According to HSE, β-NOTa in No. 14 has a computed band gap Eg of 3.17 eV. In the lab, it shows a band gap of 2.5 eV (approximate value).
According to r2SCAN, with independent particles, InNZr2 in No. 194 has a thin-film extinction coefficient (k) at λ = 365 nm of 2.40 and an index of refraction of the film at 365 nm of 2.17.
At the r²SCAN level, Ba3Ni2O6 in I4/mmm shows a formation enthalpy of -2.05 eV/atom.
At the r2SCAN+rVV10 level, stannite Cu2HgSiTe4 in I-42m shows a net spin moment of 0.00 μB/atom.
According to r²SCAN, BaCrN2 in No. 64 has a net spin moment of 0.00 μB/atom.
At the r²SCAN level, Mn3O2F4 in P42/mnm shows an incompressibility of 105 GPa.
According to HSE, CuS3Y4 in No. 221 has a calculated density of 4.95 g/cm^3 and an energy above the convex hull of competing phases of 61 meV per atom.
According to HSE, Hf3SnO8 in P2 has a net spin moment of 0.00 μB/atom.
According to r²SCAN, YTi2Fe9 in P4/mbm has a net spin moment of 1.53 μB/atom.
According to r²SCAN, Gd2WO6 in P212121 has a mean atomic volume of 13.4 Å^3/atom.
According to r²SCAN, AlCuTa(010) surface in No. 38 has a γ_surf of 2.29 J/m2.
According to r²SCAN, N2ScTi2(105) surface in No. 71 has a γ_surf of 1.84 J/m2.